Computed values

Zn_Al point defect close to the interface of amorphous Al2O3 on amorphous InGa3Zn2O8 (layer: amorphous Al2O3, distance from interface 2: 0.2 Å, bonded atoms: 4 O) was studied in HISS (remark: one site in one model; a metastable level in HSE06; the same calculation in HSE06 missed its lab check), where its transition level above valence band of amorphous InGa3Zn2O8 (0/-1) equals 1.83 eV.

Within DFT (r2SCAN), Zn_Hf point defect close to the interface of amorphous HfO2 on amorphous InGa3Zn2O8 (layer: amorphous HfO2, distance from interface 2: 2.5 Å, bonded atoms: 6 O) (remark: one site in one model; the glass itself may hold the carrier; includes a wider rearrangement of the stack; involves a charge at which the stack's own anions bond to each other; the same calculation in HSE06 missed its lab check) is found to have a transition level above valence band of amorphous InGa3Zn2O8 (+3/+2) of 0.16 eV.